When rock-salt HfC (Fm-3m) (+1.5% uniaxial strain along [001]) is calculated with r2SCAN, the density of electronic states g(E) within roughly 0.2 eV on either side of the Fermi level is 0.119 states/eV per atom, the total energy per atom referenced to zero strain is 3.925 meV/atom and the uniaxial normal stress (compression negative) is 6.747 GPa. When PdCuIn (P3m1, no. 156) is calculated with r2SCAN, the density of electronic states g(E) within roughly 0.2 eV on either side of the Fermi level is 0.343 states/eV per atom and the average electron speed at the Fermi level is 8.861 10⁵ m/s. When Si2CGe (R3m) is calculated with PBEsol, the density of electronic states g(E) within roughly 0.2 eV on either side of the Fermi level is 0.193 states/eV per atom. We ran rev-vdW-DF2 on 1T-CrSe2 (under biaxial strain of +3% in the (0001) plane) and found that its density of electronic states g(E) within roughly 0.2 eV on either side of the Fermi level is 0.605 states/eV per atom, its average electron speed at the Fermi level is 3.774 10⁵ m/s, its spin polarization P close to the Fermi level is 65.42 %, its maximum atom-resolved spin moment is 2.553 μB, its total energy per atom referenced to zero strain is 12.90 meV/atom and its average in-plane normal stress (+ tensile, − compressive) is 3.360 GPa.